Computed values

## Hg2PoTe [P4/mmm]
DFT-PBEsol results
calculated electronic band gap: 0.00 eV

## Ca2Pd3Ag [R-3m], neutral Vac(Pd) center, 24-site supercell
vdW-DF2 results
D(E) averaged from about 0.4 eV below to about 0.4 eV above E_F: 0.403 states/eV per atom

## Ca2MgNi4Sb3 [P-4m2]
BEEF-vdW results
D(E) averaged from about 0.4 eV below to about 0.4 eV above E_F: 0.561 states/eV per atom

## BeHgS2 [Pmn21]
vdW-DF3-opt1 results
CBM effective mass: 0.20 mₑ

## Rb2WClI4Br [I4mm]
DFT (r2SCAN) results
formation energy: -1.10 eV/atom

## AuIn2 [Fm-3m], Ir substituting for In, 1 in 16
MS-B86bl results
remark: doubtful
D(E) averaged from about 0.4 eV below to about 0.4 eV above E_F: 0.396 states/eV per atom

## Au3Ag2In2 [C2/m], (001)-oriented surface, thickness t = 13.2 Å
DFT (r2SCAN) results
calculated electronic band gap: 0.00 eV

## K2TiRuO6 [Fm-3m], neutral K vacancy, 40-atom cell
DFT (r2SCAN) results
D(E) averaged from about 0.4 eV below to about 0.4 eV above E_F: 0.418 states/eV per atom

## TaTi3Ru2Rh2Co4Al4 [Fmm2]
PET-OMat-S (machine-learned potential) results
formation energy: -0.72 eV/atom

## InSbTe4 [C2/m], (010)-oriented surface, thickness t = 6.5 Å
mBEEF results
EA: 4.95 eV

## Ga4NAsPSb [C2]
hybrid DFT (HSE06) results
ΔE_mix vs. I-42m Ga4NAs2Sb and I-42m Ga4NP2Sb: 0.179 meV per atom

## ScIn2N3 [Cc]
HISS results
calculated widest DOS gap near the Fermi level E_F: 2.997 eV
calculated gap between the highest occupied and lowest unoccupied levels: 2.997 eV

## Mn4Pt2CuAg [C222]
SOGGA11 results
remark: not the ground state
calculated electronic band gap: 0.00 eV

## stannite Zn2CuGaSe4
hybrid DFT (HSE06) results
calculated electronic band gap: 1.78 eV

## CoPd2Al3 [P4/mmm], (110)-oriented surface, thickness t = 8.2 Å
DFT (r2SCAN) results
D(E) averaged from about 0.2 eV below to about 0.2 eV above E_F: 0.309 states/eV per atom
spin polarization P close to the Fermi level: -11.47 %
maximum site-projected spin moment: 1.252 Bohr magnetons

## B2 BeCu
DFT-PBEsol results
formation energy: -0.13 eV/atom